Calculated properties

the reaction NH* → H* + N* on Si-terminated NbSi2(10-12)
functional: rev-vdW-DF2
remark: not checked against measurements; the surface itself rearranges
reaction energy for separately adsorbed reactants and products: 0.18 eV

zincblende AlSb, Cu substitutional on Al (Cu_{Al}), charge state -2, free-carrier scattering neglected, defect concentration 1 × 10²⁰ cm⁻³
functional: PBEsol (partly with r²SCAN force constants) + T-matrix and Boltzmann transport
remark: the same calculation in r2SCAN missed its lab check on dopants that give free carriers; the defect's scattering is probably a little low
lattice thermal conductivity suppression (1 − κ_L/κ_L,0) at 300 K: 31 %
increase in thermal resistivity at 300 K: 11 m K/kW

polar orthorhombic (Pca21) HfO2 with Bi on 12.5% of the cation sites and compensating vacancies on 3.12% of the O sites, stress-free, one quasi-random Hf28Bi4O62 cell
functional: GGA-PBEsol
tr(ε^S)/3 (static, relative): 25.5
κ along the long axis a (static, fixed strain): 22.8
static relative permittivity ε_r along the b axis at constant strain: 26.6
clamped static relative permittivity along the polar axis c: 27.3

shorted FeCAP made of (111)-oriented Pca21 Hf0.5Zr0.5O2 and Ru(0001) electrodes, 6 cation planes thick, ordered alloy, at -1% biaxial strain, hcp Ru strained to fit the film, abrupt single-domain model, polarization counted from cubic fluorite
functional: TASK on r²SCAN+rVV10 geometries
remark: the same calculation in r2SCAN+rVV10 missed its lab check; includes any change in the interface's bonding
n-type SBH difference between polarization states (away from minus toward the electrode): -0.25 eV

amorphous HfO2 with 6.7 OH per nm², after replacing 0.8 OH per nm² by Cl, 1.20 nm² cell
functional: r²SCAN+rVV10
remark: one patch of a glass that a learned potential made
mean QTAIM (Bader) atomic charge of added Cl bonded to 1 Hf: -0.73 e
d_Cl-Hf (avg.), added Cl bound to 1 Hf: 2.503 Å

a-Si3N4 with 4.3 NH2/nm² and 4.3 NH/nm², reaction N-H* + MoO2Cl2 → N-MoO2Cl* + HCl at a full inhibitor layer of benzotriazole (bound by benzotriazole + NH2* → C6H4N3* + NH3; 3.4 per nm²), 1.16 nm² periodic slab model
functional: rev-vdW-DF2//r²SCAN+rVV10
remark: not checked against measurements; its edge-sharing tetrahedra may be unusually reactive; one patch of a glass that a learned potential made; other bonds change too; the slab has a lower form
reaction energy from the separated reactants to the separated products: 0.54 eV

gas-phase dissociative ionization e⁻ + Ga(C5Me5)Me → GaMe⁺ + C5Me5 + 2 e⁻
functional: B2GP-PLYP-D3(BJ)//ωB97X-D3(BJ)
remark: not checked against measurements
0 K thermochemical limit for the reaction: 8.99 eV

Zn in the Σ5 (001) twist grain boundary of FCC Cu, Γ = 1/0.64 atoms/nm²
functional: r²SCAN
remark: not checked against measurements
ΔE_seg,FS from substitutional bulk Cu, minimum-energy site on either fracture surface, negative if bound: -0.27 eV

pristine (100) surface of TiN, bis(ethylcyclopentadienyl)ruthenium adsorbed on a full inhibitor layer of butylamine (bound by BuNH2 → C4H10N* + ½ H2; 5.6 per nm²), 1.78 nm² periodic slab model
functional: r²SCAN+rVV10
remark: not checked against measurements; its electronic state is in doubt
non-dissociative adsorption energy (negative if bound): -0.48 eV

V_O near the a-HfO2/a-InGa3Zn2O8 interface, 0.7 Å into the amorphous InGa3Zn2O8 from interface 1, total charge 0, reaction: the O vacancy + H2 → 2 H on its cations
functional: r²SCAN+rVV10
remark: one path at one site in one model; an end point may not be fully relaxed; more than one step, with one saddle converged; not checked against measurements
transition-state energy relative to the isolated neutral site and gas-phase H2: 1.59 eV

one platinum atom on an unsupported, defect-free monolayer of 1T-HfS2
functional: rev-vdW-DF2 on r²SCAN+rVV10 geometries
remark: not checked against measurements; may not be converged
out-of-plane migration barrier through the layer from the landing site: 2.15 eV

elementary step CH3O* → HCHO* + H* on β-Mo2N(001) (Mo/N termination)
functional: rev-vdW-DF2
C-H bond length in the transition state (breaking bond): 1.62 Å
abs(ν_imag) at the TS, rigid slab: 763 cm^-1
Bader charge on the adsorbate in the transition state (net): -0.82 e
ZPVE correction to the forward barrier height: -0.15 eV

As dangling-bond defect (two Ga back bonds) in the near-interface region of the Al2O3/GaAs(001) stack with As-terminated GaAs, 0.7 Å into the GaAs from its upper (001) interface with Al2O3, arsenic-terminated (interface 1)
functional: r²SCAN
remark: one site in one model; the same calculation in HSE06 failed its lab check on Si and SiC
spacing of the (q/q−1) and (q+1/q) charge transition levels, U_eff = ε(q/q−1) − ε(q+1/q), at q = 0: -0.27 eV

zincblende InP, interstitial Pt atom (Pt_{i}), chemical potentials referenced to the elemental phases
functional: r²SCAN+rVV10 with HSE06 band edges
remark: a lower state may be missing; not checked against measurements
defect formation energy at mid-gap: 1.46 eV
stable charge state q at midgap E_F: 0.00 e

gaseous Hf(SMe)4, name: tetrakis(methanethiolato)hafnium
functional: ωB97X-D3(BJ)
net atomic charge of hafnium in the Hirshfeld scheme: 0.46 e
Hirshfeld charge on each methanethiolato ligand: -0.11 e

4-atom Ta cluster on a free-standing MoS2 monolayer with 1/16 of the top-layer S atoms removed, unreacted with the surface
functional: GGA-PBEsol
remark: the same calculation in r2SCAN+rVV10 missed its lab check; rests on an intact structure that is metastable against reacting with the surface; the flat form isn't level
energy of the heaped or upright form less the flat-lying form: 0.93 eV

electron-impact ion-pair formation from gas-phase BCl3(AsH3) giving BCl2(AsH3)⁺ and Cl⁻
functional: B2GP-PLYP-D3(BJ)//ωB97X-D3(BJ)
remark: not checked against measurements
0 K thermochemical limit for the reaction: 6.98 eV

otherwise H-saturated Ge(110), reaction SiH2Cl* → SiH* + HCl(g) (elimination from an adsorbed fragment; the group's Cl leaves with one of its own H atoms) at two bonded surface atoms (Ge-SiH2Cl and Ge-H), 1.36 nm² simulation cell
functional: r²SCAN+rVV10
remark: not checked against measurements
forward activation energy: 2.62 eV
reverse barrier from the adsorbed products: 0.11 eV
energetic span of the reaction path, desorption included (largest rise from any state to a later one): 2.82 eV

bare Ru(0001) surface, reaction [C5H14NSi]* + Hf(MeCp)2Me(OMe) → Me* + [C5H14NSi]Hf(MeCp)2(OMe)* (Hf(MeCp)2Me(OMe) = methoxo(methyl)bis(methylcyclopentadienyl)hafnium) at a full inhibitor layer of (dimethylamino)trimethylsilane (bound by SiMe3(NMe2) → SiC5H14N* + ½ H2; 1.9 per nm²), surface cell area 1.57 nm², p = 10 Pa
functional: transition-state theory on r²SCAN+rVV10
remark: not checked against measurements; from a constrained structure, not a true saddle; the product can fall back, so it assumes a further step that takes 1 s; with estimated vibrations
log₁₀ of the net reaction rate per surface site (s⁻¹) at 150 °C, side reactions ignored: -25.2
log₁₀ of the net reaction rate per surface site (s⁻¹) at 250 °C, side reactions ignored: -21.3
log₁₀ of the net reaction rate per surface site (s⁻¹) at 350 °C, side reactions ignored: -19.6

V_O + 2 H near the a-HfO2/a-In3GaZn2O8 interface, within non-crystalline In3GaZn2O8, 6.4 Å from interface no. 1
functional: HSE06
remark: one site in one model
total spin magnetic moment (q = +2): 0.00 Bohr magnetons

amorphous oxide of In and Zn in the atomic ratio 5:1, In atom (bonded to 6 O at 2.05 to 2.59 Å), quenched, defect-free, sample ID 1
functional: r²SCAN with semicore states
remark: such values missed their lab check, which had only other elements; a learned potential made the glass
quadrupole coupling constant C_Q of ¹¹⁵In: 272 MHz

CH3C(CH2)OH(a) → CH3C(CH)OH(a) + H(a) on the (110) face of CsCl-prototype RuSi terminated by both Ru and Si
functional: rev-vdW-DF2
remark: this method missed its lab check
activation barrier relative to the adsorbed reactant: 0.95 eV
E_TS − E(gas-phase reactant): 0.03 eV

NO adsorbed on Si-terminated C49-TiSi2(021) (axes a < c < b)
functional: detailed balance with unit sticking on RPBE//rev-vdW-DF2
remark: the same calculation in rev-vdW-DF2 missed its lab check on binding energies; the surface itself rearranges
desorption rate constant at 200 °C, log10(k/s⁻¹): -0.9
desorption rate constant at 300 °C, log10(k/s⁻¹): 2.3
desorption rate constant at 400 °C, log10(k/s⁻¹): 4.4

pristine W(110), C atom (in C3H9Si; bonded to 3 H and Si, and to W of the surface; one of 2 alike) of reacted SiMe3Cl (split into C3H9Si (on W) and Cl (on W)), adsorbed at a surface density of 0.88 × 10¹⁴ per cm²
functional: RPBE ΔSCF on r²SCAN+rVV10 geometries
remark: its lab check passed, but had no case like this; other products may be lower
C 1s binding energy (referenced to the Fermi level, calibrated to one measured line): 283.93 eV

gas-phase ion-pair formation e⁻ + iPr → CMe2⁺ + H⁻ + e⁻, parent molecule: isopropyl radical
functional: PBE0-D3(BJ)//ωB97X-D3(BJ)
remark: not checked against measurements
0 K thermochemical limit for the reaction: 11.22 eV

amorphous Al2O3 with 7.2 OH per nm², surface Al atom (bonded to 6 O; 3.6 Å below the adsorbate-free surface's top heavy atom) beside reacted F2 (split into 2 × F (on Al)), coverage 0.90 per nm²
functional: HSE06 ΔSCF on r²SCAN+rVV10 geometries
remark: its lab check passed, but had no case like this; one small patch, and a learned potential made the glass; the surface is metastable, as it has a lower form; its calibration, in a metal, may not carry over; other products may be lower
Al 2p3/2 BE (vs. E_vac of the adsorbate-free surface, one-point calibration to experiment): 79.49 eV

amorphous In-Ga-Zn-O (In:Ga:Zn = 1:3:6), Zn atom (bonded to 3 O; 3.53 Å from the defect) at interstitial H (charge -1; as H on metal; nearest metals Zn at 1.7 Å, Zn at 1.7 Å, Zn at 2.9 Å, Ga at 3.0 Å and Zn at 3.3 Å)
functional: HSE06 on r²SCAN geometries
remark: such values missed their lab check; a learned potential made the glass; usually not the lowest form at this charge; includes a lasting rearrangement of the glass
⁶⁷Zn quadrupole coupling constant (C_Q): 57.9 MHz

bare Mo(110), reaction Mo(NtBu)2(NMe2)2 → Mo(NtBu)2(NMe2)* + NMe2* (Mo(NtBu)2(NMe2)2 = bis(tert-butylimido)bis(dimethylamido)molybdenum) at a full inhibitor layer of pyridine (bound by pyridine → C5H4N* + ½ H2; 4.6 per nm²), less one molecule per cell,, 1.54 nm² cell, gas at 10 Pa
functional: transition-state theory on rev-vdW-DF2//r²SCAN+rVV10
remark: not checked against measurements; from a constrained structure, not a true saddle; its electronic state is in doubt; the top may be a constrained point on the way into the layer; with estimated vibrations
log₁₀ of the net reaction rate per surface site (s⁻¹) at 150 °C, side reactions ignored: -25.4
log₁₀ of the net reaction rate per surface site (s⁻¹) at 250 °C, side reactions ignored: -21.8
log₁₀ of the net reaction rate per surface site (s⁻¹) at 350 °C, side reactions ignored: -19.9

H-covered Si(001)-2×1, with its top layer of Ge, reaction H* + H* → H2(g) (recombinative desorption) at neighbouring atoms of two dimers in one row (Ge-H and Ge-H), 2.36 nm² simulation cell
functional: r²SCAN+rVV10
ZPE contribution to the activation energy: -0.07 eV
change in zero-point energy on reaction to the separated products: -0.14 eV

SiCl(CH3)2 adsorbed on Co(0001)
functional: rev-vdW-DF2
remark: some starts fell apart, so it may be short-lived
d_min(Si–Co), adsorbate Si to surface Co: 2.25 Å
d_min(Cl–Co), adsorbate Cl to surface Co: 2.40 Å
intra-adsorbate C–Si bond length: 1.89 Å
intra-adsorbate Si–Cl bond length: 2.25 Å

O-vacancy defect in low-density a-InGaZnO4 (5.24 g cm⁻³), realization no. 1 of the 168-atom cell
functional: HSE06 (relaxed in HSE06)
remark: a learned potential made the glass; not checked against measurements; the RPA puts such levels lower in energy
CTL (+2/0) depth from the CBM, most stable site at each charge: 0.20 eV

3C-SiC, Mo substitutional on Si (Mo_{Si}), ground-state structure at each charge state q
functional: HSE06
remark: not checked against measurements
trace of the relaxation volume tensor for q = +2, E_F at the VBM: 4.8 Å^3
relaxation volume at charge +2, Fermi level at the bottom of the conduction band: 4.0 Å^3
biaxial strain coefficient of the formation energy ((001) plane, tensile strain positive) in charge state +2, Fermi energy at the valence-band maximum: -93 meV/%
∂E_form/∂ε for [110] uniaxial loading with free lateral relaxation, tensile strain positive, charge +2, Fermi energy at the VBM: -49 meV/%